{"compound": "bare W(110)", "system": "Si atom (bonded to 3 Cl and Si; one of 2 alike) of intact adsorbed Si2Cl6, coverage 0.88 per nm²", "method": "r2SCAN+rVV10", "remark": "at best metastable, as a reacted form is lower", "minimum Si–Cl bond length [angstrom]": 2.03, "maximum bond distance r_max(Si–Cl) [angstrom]": 2.07, "Si-Si bond distance [angstrom]": 2.33, "z − z(top heavy atom of the adsorbate-free surface) [angstrom]": 3.7}
{"compound": "gas-phase dissociative ionization e⁻ + LaH(NMe2)2 → La(NMe2)2 + H⁺ + 2 e⁻", "method": "PBE0-D3(BJ)//ωB97X-D3(BJ)", "remark": "not checked against measurements", "reaction threshold energy from thermochemistry at 0 K [eV]": 16.41}
{"compound": "clean Si0.5Ge0.5(100)-p(2×2) with buckled dimers", "system": "etch step CH3Cl(g) → CH3 (on 1 Ge) + Cl (on 1 Si) (CH3Cl breaking its C-Cl bond), 1.22 nm² cell", "method": "r2SCAN+rVV10", "remark": "its k-points omit Γ, so the gap may be too wide; one random arrangement of the alloy", "slab HOMO energy vs. vacuum before the reaction step [eV]": -5.29, "pre-reaction lowest unoccupied energy level of the slab with respect to vacuum [eV]": -4.72}
{"compound": "amorphous In-Zn oxide (In:Zn = 1:2)", "system": "48 Zn atoms, defect-free, quenched sample 3", "method": "r2SCAN with semicore states", "remark": "such values missed their lab check; a learned potential made the glass", "site-averaged absolute value of C_Q for ⁶⁷Zn (all Zn sites) [MHz]": 20.8, "magnitude of the ⁶⁷Zn quadrupole coupling constant C_Q averaged over the 39 atoms with 4 O nearest neighbors [MHz]": 21.3, "magnitude of the ⁶⁷Zn quadrupole coupling constant C_Q averaged over the 8 atoms with 5 O nearest neighbors [MHz]": 19.3}
{"compound": "bare Mo(110)", "system": "band of the symmetric Mo-O stretch of O bonded to C and two Mo (mixed with the symmetric Mo-C stretch of C bonded to three Mo, O and W; one mode per cell) at the reacting site after the step W(CO)6 → W(CO)5* + CO*, 1.1 nm² cell", "method": "rev-vdW-DF2", "remark": "not checked against measurements; the product may have lower forms", "out-of-plane IR intensity per cell [km/mol]": 0.0}
{"compound": "gas-phase ligand exchange Ru(acac)2(CO)2 + AlH3 → RuH(acac)(CO)2 + AlH2(acac)", "system": "acac: acetylacetonate", "method": "transition-state theory with Eckart tunneling on ωB97M-V//ωB97X-D3(BJ) (ωB97X-V for some structures)", "remark": "not checked against measurements; one step's saddle wasn't found in DFT; overstated, as the saddle lies below the reactants", "log₁₀ of the rate coefficient in cm³ molecule⁻¹ s⁻¹ at 100 °C in the high-pressure limit": -9.4, "log₁₀ of the rate coefficient in cm³ molecule⁻¹ s⁻¹ at 200 °C in the high-pressure limit": -9.5, "log₁₀ of the rate coefficient in cm³ molecule⁻¹ s⁻¹ at 300 °C in the high-pressure limit": -9.9, "log₁₀ of the rate coefficient in cm³ molecule⁻¹ s⁻¹ at 400 °C in the high-pressure limit": -10.3}
{"compound": "ordered GeSe0.25S0.75", "space_group": "P-1, #2", "system": "selenium-site antimony (Sb_Se), an ordered alloy", "method": "HSE", "Sb–Ge nearest-neighbour bond length for charge +3 [angstrom]": 2.70, "Sb displacement from the ideal lattice site, charge state +3 [angstrom]": 1.78, "Sb–S nearest-neighbour bond length for charge +1 [angstrom]": 2.59, "Sb displacement from the ideal lattice site, charge state +1 [angstrom]": 0.63, "Sb–Ge nearest-neighbour bond length for charge 0 [angstrom]": 2.69, "Sb displacement from the ideal lattice site, charge state 0 [angstrom]": 0.05}
{"compound": "hafnon (hafnium(IV) silicate)", "system": "complex formed by silicon-site aluminum and silicon-site phosphorus (Al_Si–P_Si), charge -1, spin 1/2, about C1 symmetry", "method": "HSE", "remark": "this charge is never the stable one", "total spin-up minus spin-down population of the Al atoms [electrons]": 0.00, "total spin-up minus spin-down population of the Hf atoms [electrons]": 0.04, "total spin-up minus spin-down population of the O atoms [electrons]": 0.47, "total spin-up minus spin-down population of the P atoms [electrons]": 0.48, "total spin-up minus spin-down population of the Si atoms [electrons]": 0.01}
{"compound": "gallium(III) antimonide", "space_group": "F-43m, #216", "system": "Cd_Ga at the Ga core of the 30° Shockley partial dislocation, Burgers vector 1/6⟨112⟩, line along ⟨110⟩, glide plane (111), core structure: glide set, with its core atoms paired along the line, one defect per 17.3 Å of line", "method": "r²SCAN", "remark": "this method missed its lab check in Si; includes the potential of a charged line, which depends on the cell", "defect–dislocation binding energy for q = -1, positive for attraction [eV]": 0.18}
{"compound": "Ge–Ge bond scission in GeH(GeH3)(OH)-GeH3 (Ge cluster model) by aqueous HF2⁻ in the presence of NH4⁺", "system": "3 further explicit waters, etchant at 1 mol/L, its parts already together, direct path with no adduct", "method": "LC-ωPBE-D3(BJ)/SMD//B3LYP-D4", "remark": "this method missed its lab check; the change with temperature is unreliable; a lower path may exist; ωB97M-V's barriers for Ge and SiGe are far above those from measured etch rates", "common logarithm of the transition-state theory (TST) rate per bond per second with 1 molar pre-associated etchant at 80 °C": -11.2}
{"compound": "cuprous iodide", "space_group": "F-43m, #216", "system": "in shear on (111) along [-1-12], other stresses relaxed", "method": "RPBE", "remark": "not checked against measurements", "engineering shear strain at peak shear stress [%]": 23.4}
{"compound": "wurtzite aluminium nitride", "space_group": "P63mc, #186", "system": "aluminum-site cadmium (Cd_Al), charge +1, spin 1, about C1 symmetry, nucleus: Al with 4 N at 1.87 to 1.91 Å, 1.91 Å from the atom with the most spin", "method": "DD-PBE0 on HSE06 geometries", "quadrupole coupling constant CQ(²⁷Al) [MHz]": 5.32, "net spin within the atom's Voronoi cell [electrons]": -0.003}
{"compound": "Cu(CH3N(CH3)CH2C(CH3)O) adsorbed on Al/Cu-terminated θ-CuAl2(101)", "method": "rev-vdW-DF2", "net Bader charge of the adsorbate [e]": -2.07, "adsorption-induced work function change at a coverage of one adsorbate per 1.41 nm² [eV]": -0.76, "ω_max of the adsorbate (harmonic) [1/cm]": 3039}
{"compound": "an N dangling bond (backed by two Si) near the interface of Si3N4 on GaN(1-100)", "system": "3.4 Å into the amorphous Si3N4 from interface 2, total charge 0, reaction: N• + H2 → N-H + H", "method": "HISS", "remark": "one path at one site in one model; the released atom ends up bonded, not free; not checked against measurements", "energy of the initial state with respect to the neutral dangling bond plus free H2 [eV]": 0.45}
{"compound": "oxygen vacancy near the interface between Al2O3 and As-terminated In0.5Ga0.5As(001)", "system": "5.2 Å into the amorphous Al2O3 from interface 1, the upper As-terminated (001) face of In0.5Ga0.5As against Al2O3", "method": "r²SCAN", "remark": "one site in one model; one charge is only metastable; the glass itself may hold the carrier; a lower structure may be missing; the same calculation in HSE06 missed its lab check", "Et − Ev (+2/+1), In0.5Ga0.5As [eV]": 0.75, "Et − Ev (+2/0), In0.5Ga0.5As [eV]": 0.69}
{"compound": "HF2⁻-mediated Si–N bond breaking in the SiF3-NHSiF3 cluster model of silicon nitride in water", "system": "3 further explicit waters, etchant at 1 mol/L, associative path", "method": "LC-ωPBE-D3(BJ)/SMD//B3LYP-D4", "remark": "this method missed its lab check; ωB97M-V's Si-N barriers are far below those from measured etch rates", "Gibbs free energy barrier at 25 °C (largest rise from the reactants or any preceding minimum) [kJ mol⁻¹]": 37.7, "lg(k/s⁻¹) per bond from Eyring theory at 25 °C and c(etchant) = 1 mol/L": 6.2}